DFT results

We ran rMGGAC on zinc blende AlAs (-1% biaxial strain parallel to (111)) and found that its computed electronic band gap is 2.17 eV. When unstrained AlAs (F-43m) is measured, the band gap is 2.16 eV (approximate).
We ran DFT (PBEsol) on monoclinic Mg₂SnGeO₆ (C2/m) and found that its electron band mass is 0.26 m_0.
When monoclinic Cd₅NiO₆ (C2/m) is calculated with r²SCAN+rVV10, the ΔHf is -1.25 eV/atom.
We ran DFT (PBEsol) on D1a WNi₄ (+2% [100] uniaxial strain) and found that its electronic density of states near the Fermi level (within about 0.2 eV) is 0.909 states/eV per atom, its energy difference ΔE with respect to the unstrained lattice is 2.715 meV atom⁻¹ and its uniaxial stress σ (positive in tension) is 4.048 GPa.